First-principles data

When Ba$_3$Si$_2$GeO$_9$ (No. 166) is calculated with GGA-PBEsol, the volume per atom is 12.0 A^3/atom.

When RbCuFCl$_2$ (No. 140) is calculated with r2SCAN+D4, the DOS within ~0.2 eV of E$_F$ is 0.211 states/eV per atom.

When the MgCu$_2$SiSe$_4$ (100) surface (No. 121) (8.5 Å slab) is calculated with GGA-PBEsol (remark: doubtful: the cells may differ in a second way, such as a distortion that only some of them made, so their differences needn't come from the stated change), the EA is 4.52 eV.

We ran r²SCAN on LaYCo4 (Pmmm) and found that its DOS within ~0.4 eV of E$_F$ is 0.648 states/eV per atom, its DOS spin polarization near E$_F$ is -18.63 % and its largest single-site spin moment (m$_{max}$) is 1.589 Bohr magnetons.

We ran r²SCAN on RuZn$_4$ (No. 87) and found that its DOS within ~0.2 eV of E$_F$ is 0.341 states/eV per atom.

We ran GGA-PBEsol on a neutral Cu interstitial in Ca6TiO8 (Fm-3m) (30-atom cell, from the pure elements) and found that its defect formation energy is 2.89 eV.

When KNaPH (P3m1) is calculated with HISS, the effective mass of electrons is 0.32 m0.

When Cd substituting for Ga in BaGaTaO5 (C2/c) (1 in 4) is calculated with BEEF-vdW, the total spin magnetic moment of the cell is 0.999 Bohr magnetons and the largest single-site spin moment (m$_{max}$) is 0.136 Bohr magnetons.